Simulation summary

formula	space group	case	experiment	method	calculated electronic band gap [eV]
Ti2S	P63/mmc	on the lattice of Hf2S	unstrained Ti2S (Pnnm): band gap = 0 eV (metallic, no gap)	HSE06	0.0
Cs2AgCl	Cmcm	-	-	HSE06	0.0
Ba₃Ti₂O₇	No. 42	-0.75% uniaxial strain along [010]	-	RS-DDH+SOC	4.3
glaserite-type K₃YV₂O₈	-	-	-	HSE06	5.1